First-principles data

When SiO2 (P1) (+2% [100] uniaxial strain, lateral dimensions fixed) is calculated with non-SCC DFTB (tight binding), the E(ε) − E(0) is 2.594 meV/atom and the axial stress under uniaxial loading (tensile positive) is 2.587 GPa.
We ran PET-OMat-S (machine-learned potential) on TaIr2 intermetallic (Cmmm) (uniaxial strain ε = -3% along [100]) and found that its E(ε) − E(0) is 12.72 meV/atom and its axial stress under uniaxial loading (tensile positive) is -8.803 GPa.
When Ni7Ge (P-6m2) (+3.6% biaxial strain in the (0001) plane, other dimensions held) is calculated with r²SCAN (remark: doubtful), the E(ε) − E(0) is 37.43 meV/atom and the avg. in-plane stress (+ = tension) is 14.13 GPa.
We ran GGA-PBEsol on LaAlF6 (Fm-3m) (+2% uniaxial strain along [110]) and found that its E(ε) − E(0) is 1.027 meV/atom and its axial stress under uniaxial loading (tensile positive) is 0.957 GPa.
We ran PBEsol+D3 on chalcopyrite AgAlS2 (I-42d) (-1% (100) biaxial strain) and found that its E(ε) − E(0) is 0.832 meV/atom and its avg. in-plane stress (+ = tension) is -0.649 GPa.
When Ni4Cu3Zn intermetallic (I4/mmm) (-0.8% (100) biaxial strain) is calculated with GGA-PBEsol, the E(ε) − E(0) is 1.736 meV/atom and the avg. in-plane stress (+ = tension) is -3.132 GPa.
We ran rev-vdW-DF2 on ordered InSe0.5S0.5 (P-6m2) (+2% (0001) biaxial strain, out-of-plane dimension fixed) and found that its E(ε) − E(0) is 5.870 meV/atom and its avg. in-plane stress (+ = tension) is 1.615 GPa.
When ordered Ga0.6Al0.4As (I-4m2) (+2% (001) biaxial strain) is calculated with GGA-PBEsol, the E(ε) − E(0) is 5.876 meV/atom and the avg. in-plane stress (+ = tension) is 2.075 GPa.
We ran GFN1-xTB (tight binding) on nevskite (BiSe) (shear strain of +3% between the [11-20] and [0001] directions) and found that its E(ε) − E(0) is 2.261 meV/atom and its τ is 0.921 GPa.
When hexagonal WO3 (P6/mmm) (shear strain of +2.25% between the [1-100] and [0001] directions) is calculated with GGA-PBEsol, the E(ε) − E(0) is 1.425 meV/atom and the τ is 1.341 GPa.
When Nb2MnIn intermetallic (P4/mmm) (-1.5% (001) biaxial strain) is calculated with MACE-MPA-0 (machine-learned potential), the E(ε) − E(0) is 5.916 meV/atom and the avg. in-plane stress (+ = tension) is -3.731 GPa.
When Sc5Pt4Li (P4/mmm) (-1.6% biaxial strain in the (001) plane) is calculated with PET-OMAD-S (machine-learned potential), the E(ε) − E(0) is 3.640 meV/atom and the avg. in-plane stress (+ = tension) is -1.959 GPa.